PBEsol on rescaled r2SCAN geometries gives N trapped at a vacancy in Ru in P63/mmc (remark: not checked against measurements) a log₁₀(N_vac/N_host) for a trapped N fraction of 0.5 at T = 100 °C of -17.6, a log₁₀(N_vac/N_host) for a trapped N fraction of 0.5 at T = 400 °C of -9.9 and a log₁₀(N_vac/N_host) for a trapped N fraction of 0.5 at T = 800 °C of -6.4.

RPBE on rescaled r2SCAN geometries gives N bound to the Ta vacancy in tantalum monocarbide in Fm-3m, No. 225 (remark: not checked against measurements) a log₁₀(N_vac/N_host) for a trapped N fraction of 0.5 at T = 100 °C of -40.2, a log₁₀(N_vac/N_host) for a trapped N fraction of 0.5 at T = 400 °C of -22.9 and a log₁₀(N_vac/N_host) for a trapped N fraction of 0.5 at T = 800 °C of -14.8.

DFT (r2SCAN) gives N trapped at a vacancy of Al in TiAl3 in I4/mmm (the lowest of the inequivalent Al sites) (remark: not checked against measurements) a log₁₀(N_vac/N_host) for a trapped N fraction of 0.5 at T = 100 °C of -15.0, a log₁₀(N_vac/N_host) for a trapped N fraction of 0.5 at T = 400 °C of -8.7 and a log₁₀(N_vac/N_host) for a trapped N fraction of 0.5 at T = 800 °C of -5.7.

r2SCAN+rVV10 on rescaled r2SCAN geometries gives the bound vacancy–nitrogen pair in wolfram in Im-3m, No. 229 (remark: not checked against measurements) a log₁₀(N_vac/N_host) for a trapped N fraction of 0.5 at T = 100 °C of -36.6, a log₁₀(N_vac/N_host) for a trapped N fraction of 0.5 at T = 400 °C of -20.4 and a log₁₀(N_vac/N_host) for a trapped N fraction of 0.5 at T = 800 °C of -12.9.

PBEsol on rescaled r2SCAN geometries predicts that N bound to the Si vacancy in titanium disilicide in Fddd, No. 70 (remark: not checked against measurements) has a log₁₀(N_vac/N_host) for a trapped N fraction of 0.5 at T = 100 °C of -18.0, a log₁₀(N_vac/N_host) for a trapped N fraction of 0.5 at T = 400 °C of -10.3 and a log₁₀(N_vac/N_host) for a trapped N fraction of 0.5 at T = 800 °C of -6.7.

DFT (r2SCAN) predicts that N trapped at a vacancy of Ir in IrSi in Pnma (remark: not checked against measurements) has a log₁₀(N_vac/N_host) for a trapped N fraction of 0.5 at T = 100 °C of -23.2, a log₁₀(N_vac/N_host) for a trapped N fraction of 0.5 at T = 400 °C of -13.0 and a log₁₀(N_vac/N_host) for a trapped N fraction of 0.5 at T = 800 °C of -8.3.

r2SCAN+rVV10 on rescaled r2SCAN geometries gives N bound to the Ni vacancy in trinickel silicide in Pm-3m, No. 221 (remark: not checked against measurements) a log₁₀(N_vac/N_host) for a trapped N fraction of 0.5 at T = 100 °C of -13.2, a log₁₀(N_vac/N_host) for a trapped N fraction of 0.5 at T = 400 °C of -7.8 and a log₁₀(N_vac/N_host) for a trapped N fraction of 0.5 at T = 800 °C of -5.3.

r2SCAN+rVV10 on rescaled r2SCAN geometries gives N bound to the Pd vacancy in dipalladium silicide in P-62m, No. 189 (energetically preferred site on the Pd sublattice) (remark: not checked against measurements) a log₁₀(N_vac/N_host) for a trapped N fraction of 0.5 at T = 100 °C of -8.7, a log₁₀(N_vac/N_host) for a trapped N fraction of 0.5 at T = 400 °C of -5.1 and a log₁₀(N_vac/N_host) for a trapped N fraction of 0.5 at T = 800 °C of -3.4.

PBEsol on rescaled r2SCAN geometries gives N trapped at a vacancy of Ni in NiSi in Pnma (remark: not checked against measurements) a log₁₀(N_vac/N_host) for a trapped N fraction of 0.5 at T = 100 °C of -24.9, a log₁₀(N_vac/N_host) for a trapped N fraction of 0.5 at T = 400 °C of -13.9 and a log₁₀(N_vac/N_host) for a trapped N fraction of 0.5 at T = 800 °C of -8.9.

r2SCAN+rVV10 on rescaled r2SCAN geometries predicts that N trapped at a vacancy of Ti in TiSi in Pnma (remark: not checked against measurements) has a log₁₀(N_vac/N_host) for a trapped N fraction of 0.5 at T = 100 °C of -9.6, a log₁₀(N_vac/N_host) for a trapped N fraction of 0.5 at T = 400 °C of -5.3 and a log₁₀(N_vac/N_host) for a trapped N fraction of 0.5 at T = 800 °C of -3.4.

r2SCAN+rVV10 on rescaled r2SCAN geometries predicts that N bound to the Ir vacancy in IrAl in Pm-3m, No. 221 (remark: not checked against measurements; the real crystal is probably full of vacancies, unlike this ideal one) has a log₁₀(N_vac/N_host) for a trapped N fraction of 0.5 at T = 100 °C of -34.2, a log₁₀(N_vac/N_host) for a trapped N fraction of 0.5 at T = 400 °C of -18.9 and a log₁₀(N_vac/N_host) for a trapped N fraction of 0.5 at T = 800 °C of -11.8.